First-principles data

At the DFT-r2SCAN level, the (11-20) face of rhombohedral MgS4SeZn4 (space group R3m, no. 160) (film thickness 5.8 Å) shows a γ_surf of 0.56 J/m2. According to DFT-PBEsol, a (111)-oriented film of CuNi3 (~8 Å thick) has a D(E) averaged from about 0.2 eV below to about 0.2 eV above EF of 1.362 states/eV per atom, a spin polarisation of the electronic states near the Fermi level of -67.60 % and a largest atomic spin magnetic moment of 0.534 Bohr magnetons. At the MS2 level, Heusler Fe2SnV (remark: not the ground state) shows a D(E) averaged from about 0.4 eV below to about 0.4 eV above EF of 0.698 states/eV per atom, a spin polarisation of the electronic states near the Fermi level of 66.69 % and a largest atomic spin magnetic moment of 0.693 Bohr magnetons. According to HSE06@PBE, a nanosheet of monoclinic ordered SiAs0.5P0.5 (space group Cm, no. 8) (2 ML) (remark: doubtful) has an EA of 3.76 eV. According to rSCAN, a nanosheet of AlB3N4 has an E_vac − E_VBM of 5.86 eV. At the DFT-PBE level, the (11-20) surface of In3Al2P3As2 (space group R3m) (4.1 Å film) shows an avg. NN distance rNN of 2.441 Å, a separation of the film's two opposite outermost atomic planes of 2.970 Å and a shortest interatomic distance of 2.307 Å. According to MACE-MPA-0 (machine-learned potential), the neutral Zn(Ga) defect in cubic Ga4MgO8Zn (space group F-43m, no. 216) (28-site supercell, all Δμ = 0 relative to the elemental phases) has an energy of formation of 2.50 eV. At the DFT-r2SCAN level, the (110) face of full-Heusler Ga2IrLi (film thickness 4.3 Å) shows a workfunction of 3.77 eV. At the DFT-PBE level, the As(O) defect (site 1 of 3) in Ruddlesden–Popper Ba3O7Zr2 (on 1 of 14 sublattice sites) (remark: doubtful: the moment doesn't fit the electron count, so bands are partly filled on this k-mesh) shows a calculated maximum gap around the Fermi energy of 1.223 eV and a calculated gap between the highest occupied and lowest unoccupied levels of 0.000 eV. According to DFT-PBE, cubic ordered Zn0.75Cd0.25Te (space group P-43m, no. 215) has a cell volume per atom of 30.9 Å³/atom. According to SevenNet-l3i5 (machine-learned potential), the (110) face of cubic AlCoFeV (space group F-43m, no. 216) (film thickness 5.9 Å) has a γ_surf of 2.06 J/m2. According to PET-OMat-S (machine-learned potential), the (110) face of orthorhombic CoFeNi2 (space group Pmm2, no. 25) (film thickness 4.1 Å) has a γ_surf of 2.01 J/m2. According to DFT-PBEsol, the (100) face of T′-CuLa2O4 (film thickness 8.0 Å) has a workfunction of 4.50 eV. According to DFT (LDA), SbTaSe4 (space group Cm) has a D(E) averaged from about 0.2 eV below to about 0.2 eV above EF of 0.346 states/eV per atom. At the DFT (LDA) level, tetragonal F6Mg4O (space group P42/nmc, no. 137) (remark: doubtful) shows a directional harmonic mean hole mass ⟨1/mh*⟩⁻¹ of 5.589 m0. According to DFT-PBEsol, the neutral Va(O) defect (next to 3 La, 6 O and 3 Y) in trigonal LaLuO6Y2 (space group P3m1, no. 156) (30-site supercell, all Δμ = 0 relative to the elemental phases) has an energy of formation of 6.43 eV.